bare, unpassivated (0001) surface of the α polymorph of Al2O3, surface Al atom (bonded to 6 O; 1.0 Å below the surface's top heavy atom; one of 7 alike) by r2SCAN on r2SCAN+rVV10 geometries → Q_Bader of Al (ground state) 2.50 e, Al Bader charge (core-hole state, incl. hole charge) 2.99 e